DFT results

Compound  Symmetry  Functional  Surface tellurium vacancy formation energy [eV]
ordered Hg0.125Cd0.875Te  No. 216  r2SCAN+rVV10  1.51